DFT results

## ScV2Mn6Ge4 (scandium vanadium manganese germanide) (P6/mmm)
r²SCAN results
magnetic moment per atom: 0.0 Bohr magnetons per atom

## RbLi(NO3)2 (C2)
r²SCAN results
formation energy: -1.0 eV atom⁻¹